Task: estimate the ωB97M-V//PBE0-D3(BJ) result for the gas-phase reaction SiCl3(NEtMe) → SiHCl3 + MeN=CHMe (remark: not checked against measurements).
Answer: activation enthalpy at 298 K (one step) 284.4 kJ/mol, Gibbs energy of activation at 298 K and 1 bar (one step) 286 kJ/mol, Gibbs energy of activation at 500 K and 1 bar (one step) 288 kJ/mol and Gibbs energy of activation at 700 K and 1 bar (one step) 289 kJ/mol